First-principles data

Crystal	Case	Theory	Remark	⁷⁵As isotropic hyperfine coupling constant a_iso [MHz]	⁷⁵As anisotropic hyperfine constant b (A∥ = a + 2b) [MHz]
cubic AsGa	gallium-site silicon neighboring a gallium vacancy, charge -1, spin 1/2, about C1 symmetry, nucleus: As with 4 Ga at 2.45 to 2.47 Å, 4.09 Å from the atom with the most spin	HSE06	the isotropic part lacks core polarization; in a test radical the isotropic part was over 25% off the all-electron value	18.9	14.4